First-principles data

Formula & Symmetry & System & Method & Remark & E$_{surf}$ [J/m2] \\
\hline
cadmium zinc tin nitride (CdZn$_2$Sn$_3$N$_6$) & No. 82 & (112) surface plane & r2SCAN+rVV10 & may be polar & 2.00 \\
Ba$_2$GeO$_6$Ti & No. 225 & (311) surface plane & r2SCAN & - & 0.85 \\
Na$_5$SbSe$_8$W & No. 119 & (100) surface plane & r2SCAN+rVV10 & - & 0.36 \\
tau-B$_6$Ni$_{20}$Ti$_3$ & - & (100) surface plane, spin polarisation off & r2SCAN & - & 2.73 \\
ordered Ba$_{0.5}$Sr$_{0.5}$O$_2$ & No. 123 & (001) surface plane & r2SCAN & - & 0.33 \\
BNaO$_5$Te & No. 33 & (110) surface plane & r2SCAN & - & 0.97 \\
Ba5Ge3 & I4/mcm & (112) surface & r2SCAN & - & 0.44 \\
ZnBe3Te4 & Pmn21 & (100) surface & r2SCAN & - & 0.35 \\
Zr-V-W-Re compound Zr$_4$V$_2$W$_3$Re$_3$ & No. 166 & (01$\bar{1}$8) surface plane & r2SCAN & - & 3.04 \\
barium scandium oxide (Ba$_3$Sc$_2$O$_6$) & No. 139 & (001) surface plane & r2SCAN & - & 0.56 \\
copper tungsten telluride (Cu$_2$WTe$_4$) & No. 114 & (001) surface plane & r2SCAN+rVV10 & - & 0.13 \\
calcium gallium silicide (Ca$_5$Ga$_{19}$Si) & No. 79 & (312) surface plane & r2SCAN & - & 0.64 \\